Computed values

r2SCAN run on CuGaGeTi (P4/nmm, #129) finished: mean imaginary part of the interband dielectric function from 800 to 2500 nm = 31